Crystal  Symmetry  System  Functional  Result
ZrMnZnCu$_{3}$  R3m, No. 160  -  PET-OMat-S (machine-learned potential)  E$_{form}$ -0.09 eV per atom
ferroelectric lithium niobate  -  Si substitutional on Li, substituted fraction x = 1/8  mBEEF  total spin moment per cell 3 Bohr magnetons; largest local spin magnetic moment μ$_{spin}$ 0.420 Bohr magnetons
TaNb$_{2}$O$_{6}$(101)  P4$_{2}$/mnm, No. 136  8.6 Å thin film  DFT (PBEsol)  γ$_{surf}$ 1.55 J m⁻²
ZrSnS$_{3}$Se  P1, No. 1  -  rev-vdW-DF2  N(E) within ~0.4 eV of E$_{F}$ 0.192 states/eV per atom